DFT results

| formula | space group | system | theory | ΔE_ads of undissociated O2 at the RPBE level [eV] |
|---|---|---|---|---|
| (301)-oriented tetragonal Cu8Si surface | I4/mmm | - | RPBE | -0.38 |
| Pt2Ge3 | Pnma | (410) surface | RPBE | -1.17 |